At the r2SCAN level, La6Co2Bi intermetallic in Immm, no. 71 shows a net magnetic moment of 0.00 μB/atom.
According to r²SCAN+U, Na3MnCl6 in P21/c has an energy above hull of 18 meV/atom and a density of 2.45 g/cm³.
According to r²SCAN shifted to the HSE06 gap, Ag3SbS4 in I-42m has a refractive index at long wavelengths of 2.76, an electronic permittivity of 7.62, a refractive index at 589 nm of 3.17, a birefringence at long wavelengths of 0.032, a birefringence at 589 nm of 0.019 and an onset of direct absorption at 1 per μm of 1.19 eV.
At the r2SCAN level, SrRhO3 in Cmcm shows an elastic constant (C44) of 80.5 GPa, an elastic constant (C55) of 73.4 GPa and an elastic constant (C66) of 86.9 GPa.
At the r²SCAN+rVV10 level, cesium copper bromide (CsCuBr3) in C222_1, no. 20 shows a bulk over shear modulus of 1.53, a longitudinal sound speed of 2.63 km/s, a transverse sound speed of 1.55 km/s, a mean sound speed of 1.72 km/s, a Debye temperature of 165 K and a minimum lattice thermal conductivity of 0.33 W/(m K).
According to r²SCAN+rVV10, C4H10BaN8O6 in P-1, no. 2 has an elastic constant (C45) of -4.5 GPa, an elastic constant (C46) of 0.1 GPa and an elastic constant (C56) of -0.9 GPa.
According to r2SCAN, F6GeSn in C2/m, no. 12 has an electrons per atom (filled shells, Sn 5s) of 1.9, a band centre from the valence band top (filled shells, Sn 5s) of -2.63 eV, an electrons per atom (filled shells, Sn 5p) of 0.6, a band centre from the valence band top (filled shells, Sn 5p) of -4.23 eV, an electrons per atom (filled shells, Ge 4s) of 0.5 and a band centre from the valence band top (filled shells, Ge 4s) of -8.24 eV.
According to r2SCAN, Y2Pd3Ga9 in C2/c has a theoretical band gap of 0.00 eV.
According to r2SCAN, sodium thulium bismuth sulfide (Na3Tm2BiS6) in C2/m, no. 12 has a mean Bader charge (Na) of 0.87 e, a mean Bader charge (Tm) of 1.98 e, a mean Bader charge (Bi) of 1.40 e and a mean Bader charge (S) of -1.33 e.
According to r2SCAN, UFeGa intermetallic in P-62m, no. 189 has an interband ε2 (0.5 eV) of 76, an interband ε2 (0.75 eV) of 60, an interband ε2 (1 eV) of 42, an interband ε2 (1.25 eV) of 36, an interband ε2 (1.5 eV) of 33 and an interband ε2 (2 eV) of 25.
According to HSE06, cesium silver gold phosphide (Cs4AgAuP2) in C2/m, no. 12 has a theoretical least direct gap of 1.45 eV, a theoretical band gap with spin-orbit coupling of 1.39 eV and a theoretical least direct gap with spin-orbit coupling of 1.42 eV.
At the r²SCAN+rVV10 level, AcHI2 in R3m shows a field gradient Vzz (Ac) of 13.8 ×10²¹ V/m², a field gradient's asymmetry (Ac) of 0.00, a field gradient Vzz (H) of -0.32 ×10²¹ V/m², a field gradient's asymmetry (H) of 0.00, a quadrupole coupling size (H) of 0.022 MHz and a highest NQR line (H) of 0.017 MHz.
According to r2SCAN, SrLu2S4 in Pnma has an electron mass (along b) of 0.27 m_e, an electron mass (along c) of 0.64 m_e and an electron mass (along a) of 1.0 m_e.
According to r2SCAN, V4MoSn intermetallic in Cmmm, no. 65 has a resistivity times mean free path along worst axis of 23.0 ×10⁻¹⁶ Ω m².
According to HSE06, lithium silver palladium fluoride (LiAgPdF5) in C2/c, no. 15 has a theoretical band gap of 2.64 eV.
At the r2SCAN level, DyRhBi intermetallic in P-62m, no. 189 shows a wavelength (dip in reflectance) of 540 nm and a reflectance (dip in reflectance) of 42 %.
At the r²SCAN+rVV10 level, BrCsO3U in P2_1/m, no. 11 shows an electron mass (along b) of 7.2 m_e.
At the r²SCAN+rVV10 level, KNaPb2Br6 in R3 shows a quadrupole coupling size (Na) of 0.279 MHz and a highest NQR line (Na) of 0.139 MHz.
At the r²SCAN+rVV10 level, As5SSr8 in I-4, no. 82 shows a resistivity times mean free path along worst axis of 52.6 ×10⁻¹⁶ Ω m².
According to r2SCAN, ScCuB in Cmcm has a colour CIELAB (L*) of 74, a colour CIELAB (a*) of 2, a colour CIELAB (b*) of 0.00 and a colour CIELAB (C*) of 2.
At the r2SCAN level, calcium aluminum oxide (Ca6Al2O) in C2/m, no. 12 shows a quadrupole coupling size (O) of 0.542 MHz and a highest NQR line (O) of 0.162 MHz.
According to r2SCAN, As2AuTe in P2/m, no. 10 has an elastic constant (C44) of 31.9 GPa, an elastic constant (C55) of 40.9 GPa, an elastic constant (C66) of 53.5 GPa, an elastic constant (C15) of -11.1 GPa, an elastic constant (C25) of -29.7 GPa and an elastic constant (C35) of -1.6 GPa.
At the r2SCAN level, zinc ruthenium tantalum oxide (ZnRuTaO6) in P4_2nm, no. 102 shows a bulk modulus of 206 GPa.
According to r2SCAN, CaLa2Mg intermetallic in Immm, no. 71 has a permittivity at 633 nm (ε1) of -12 and a permittivity at 633 nm (ε2) of 19.
According to r2SCAN, Ca2Pd2Hg intermetallic in Immm, no. 71 has a states at Fermi level with spin-orbit coupling of 0.42 per eV per atom.
At the r²SCAN+rVV10 level, CuC10N2H6Br6 in P-1, no. 2 shows an energy above hull of 269 meV/atom, a cohesive energy of 4.55 eV/atom and a density of 2.96 g/cm³.
At the r2SCAN level, Sc6Ga2CO in P4/mmm shows a theoretical band gap of 0.00 eV.
According to r2SCAN, Ca2Ag3Au intermetallic in Cm, no. 8 has a unscreened plasma energy of free electrons of 5.01 eV, a least unscreened plasma energy over polarisations of 4.46 eV, a lowest plasmon of 8.49 eV, a plasmonic quality −ε1/ε2 at 633 nm of 0.69, a sunlight absorbed by an opaque piece of 31 % and a daylight through a 10 nm film of 34 %.
At the r²SCAN+rVV10 level, Br4Cl3Sb3Se in P3m1, no. 156 shows an electron mass (in the ab plane) of 0.34 m_e and an electron mass (along c) of 5.9 m_e.
According to r2SCAN, Y2TaIr3 intermetallic in P6_3/mmc, no. 194 has a unscreened plasma energy of free electrons of 3.38 eV, a lowest plasmon of 14.43 eV, a sunlight absorbed by an opaque piece of 45 %, a daylight through a 10 nm film of 22 %, a width of hyperbolic range of 0.00 eV and a mean interband ε2 from 800 to 2500 nm of 31.
According to HSE06, Ag5F2O4P in Amm2, no. 38 has a theoretical least direct gap of 1.89 eV and a theoretical band gap with spin-orbit coupling of 1.48 eV.
According to r2SCAN, SrCu2Ga2Al in Cmcm has a unscreened plasma energy of free electrons of 3.27 eV, a least unscreened plasma energy over polarisations of 2.42 eV, a lowest plasmon of 13.37 eV, a sunlight absorbed by an opaque piece of 40 %, a daylight through a 10 nm film of 16 % and a width of hyperbolic range of 0.00 eV.